| Formula | System | Method | Remark | NQCC C_Q for ¹⁷O [MHz] | Electric-field-gradient (EFG) asymmetry η |
|---|---|---|---|---|---|
| amorphous-phase InGaZnO4 | O atom (bonded to 2 In, 1 Ga and 1 Zn; 4.00 Å from the defect) at interstitial H (charge -1; as H on metal; nearest metals Zn at 1.7 Å, In at 1.8 Å, Ga at 2.9 Å, Zn at 3.0 Å and In at 3.2 Å) | r2SCAN | such values missed their lab check; a learned potential made the glass; usually not the lowest form at this charge; includes a lasting rearrangement of the glass | 1.39 | 0.64 |